Calculations on F replacing O (FO) in bixbyite indium oxide (defects of charge +1, ignoring scattering from mobile carriers) with PBEsol (partly with r2SCAN force constants) + T-matrix and Boltzmann transport (remark: the same calculation in r2SCAN missed its lab check on dopants that give free carriers; the defect's scattering is probably a little low; the change in the bonds probably reaches beyond the atoms calculated) yield a κ_L at room temperature with 1 × 10¹⁷ defects/cm³ of 12.8 W/m-K, a phonon heat conductivity for 1 × 10¹⁸ defects per cubic centimetre at room temperature of 12.8 W/m-K, a lattice thermal conductivity at room temperature for a defect concentration of 1 × 10¹⁹ cm⁻³ of 12.8 W/m-K, a k_ph (300 K, defect conc. 1e20 cm⁻³) of 12.4 W/m-K and a lattice part of the thermal conductivity at room temperature with 1 × 10²¹ defects per cm³ of 10.5 W/m-K. Calculations on an O interstitial defect (Oᵢ) in wurtzite aluminum nitride (defects of charge -2, no scattering by free electrons or holes, mean over crystal directions) with HSE06 (partly with r2SCAN force constants) + T-matrix and Boltzmann transport (remark: the same calculation in r2SCAN missed its lab check on dopants that give free carriers; the defect's scattering is probably a little low) yield a κ_L at room temperature with 1 × 10¹⁷ defects/cm³ of 339 W/m-K, a phonon heat conductivity for 1 × 10¹⁸ defects per cubic centimetre at room temperature of 327 W/m-K, a lattice thermal conductivity at room temperature for a defect concentration of 1 × 10¹⁹ cm⁻³ of 258 W/m-K, a k_ph (300 K, defect conc. 1e20 cm⁻³) of 118 W/m-K and a lattice part of the thermal conductivity at room temperature with 1 × 10²¹ defects per cm³ of 36.0 W/m-K. With r2SCAN + T-matrix and Boltzmann transport, we obtain for Be replacing Al (BeAl) in zinc-blende aluminum phosphide (charge -1, defect conc. 1E20 cm-3, w/o free-carrier scattering) (remark: this method missed its lab check on dopants that give free carriers; the defect's scattering is probably a little low) a κ_L (300 K, defect IFC perturbation only) of 97.7 W/m-K. Calculations on Cl replacing N (ClN) in wurtzite gallium nitride [#186] (defect charge +2, conc. 1E20 cm-3, w/o free-carrier scattering, directional avg.) with PBEsol (partly with r2SCAN force constants) + T-matrix and Boltzmann transport (remark: the same calculation in r2SCAN missed its lab check on dopants that give free carriers) yield a lattice thermal conductivity κ_L at room temperature in the mass-only approximation for defect scattering of 213 W/m-K. Calculations on W on Si's site in 4H-SiC [P63mc] (4H polytype, quasi-cubic (k) Si site, charge +2, no free-carrier scattering, 1e20 defects/cm³, averaged over directions) with r2SCAN + T-matrix and Boltzmann transport (remark: this method missed its lab check on dopants that give free carriers) yield a lattice thermal conductivity κ_L at room temperature in the mass-only approximation for defect scattering of 142 W/m-K. With PBEsol (partly with r2SCAN force constants) + T-matrix and Boltzmann transport, we obtain for a Mg interstitial defect (Mgᵢ) in 3C-gallium phosphide (charge +2, defect conc. 1E20 cm-3, w/o free-carrier scattering) (remark: the same calculation in r2SCAN missed its lab check on dopants that give free carriers; the defect's scattering is probably a little low) a phonon thermal conductivity at room temperature including only the defect's force-constant perturbation and not its mass of 58.5 W/m-K. Calculations on In replacing B (InB) in zinc-blende boron phosphide [#216] (uncharged defects, concentration 1×10^20 cm^-3) with r2SCAN + T-matrix and Boltzmann transport (remark: this method missed its lab check) yield a lattice thermal conductivity κ_L at room temperature in the mass-only approximation for defect scattering of 139 W/m-K and a κ_L (300 K, defect IFC perturbation only) of 242 W/m-K. Calculations on Ge on Ga's site in zinc-blende GaAs [F-43m] (charge +1, no free-carrier scattering) with HSE06 (partly with r2SCAN force constants) + T-matrix and Boltzmann transport (remark: the same calculation in r2SCAN missed its lab check on dopants that give free carriers; the defect's scattering is probably a little low) yield a κ_L at room temperature with 1 × 10¹⁷ defects/cm³ of 46.2 W/m-K, a phonon heat conductivity for 1 × 10¹⁸ defects per cubic centimetre at room temperature of 46.2 W/m-K, a lattice thermal conductivity at room temperature for a defect concentration of 1 × 10¹⁹ cm⁻³ of 45.9 W/m-K, a k_ph (300 K, defect conc. 1e20 cm⁻³) of 43.5 W/m-K and a lattice part of the thermal conductivity at room temperature with 1 × 10²¹ defects per cm³ of 33.2 W/m-K.